compound, symmetry, method, result, observed
SnEu3I2, "P-3m1, trigonal", r²SCAN+rVV10, maximum magnetic moment on an individual atom 7.00 μB; magnetic polarization J 0.00 T; magnitude of the spin polarization at the Fermi level 0.0 %; ferromagnetic stabilization energy relative to the lowest competing magnetic order -16 meV per magnetic atom, -
α-MnS, Fm-3m, r2SCAN, "αV KT (r2SCAN, 300 K) 3.59 MPa/K", -
Al3OsRe4, "P4/mmm, tetragonal", r2SCAN, formation enthalpy -0.34 eV atom⁻¹, -
Be2PN3, "Cmc21, orthorhombic", the RPA on formation and cohesion (on PBEsol's orbitals), formation energy E_f at the RPA level -1.04 eV atom⁻¹; RPA atomization energy per atom 5.08 eV atom⁻¹, -
monoclinic VNa3F6, -, r²SCAN+U, mass per unit volume 3.15 g/cm³; signed distance to the hull of all other phases (positive above) -20 meV/atom, "density 3.09 g/cm³ (cryolite, powder)"
Tl2BI6, I-42m, r2SCAN, mass per unit volume 4.98 g/cm³; signed distance to the hull of all other phases (positive above) 18 meV/atom; energy of cohesion 2.36 eV atom⁻¹, -
Ni4SiSe, "I4/mmm, tetragonal", r²SCAN+rVV10, formation enthalpy -0.44 eV atom⁻¹, -
GeH3AsO6, "P1, triclinic", r²SCAN+rVV10, mass per unit volume 4.24 g/cm³; signed distance to the hull of all other phases (positive above) 24 meV/atom, -
HgCsBr3, "P3121, trigonal", r²SCAN+rVV10, net spin moment 0.00 μ_B/atom, -
Al3BeHf2, "R-3m, rhombohedral", r2SCAN, bulk modulus 129 GPa, -
InY, "Cmcm, orthorhombic", r2SCAN, formation enthalpy -0.62 eV atom⁻¹, -
KInBr3, P-3, r2SCAN, shear modulus G 7 GPa; Young's modulus (Y) 18 GPa, -
NaMnF3, Imma, HSE06, calculated VBM–CBM gap 4.74 eV, -
TaBiRb2O6, "Fm-3m, cubic", r²SCANh, net spin moment 0.00 μ_B/atom, -
Sn4SrCs2Se10, "P1, triclinic", r²SCAN+rVV10, formation enthalpy -0.84 eV atom⁻¹, -
NaMoClF3, Cc, r2SCAN, mass per unit volume 3.84 g/cm³; signed distance to the hull of all other phases (positive above) 135 meV/atom; energy of cohesion 4.11 eV atom⁻¹, -